First-principles data

rSCAN run on Ba4Zr2HfTiO12 [I4mm] finished: ΔE_mix vs. P4mm Ba₂ZrTiO₆ and P4mm Ba₂ZrHfO₆ = 9.312 meV/atom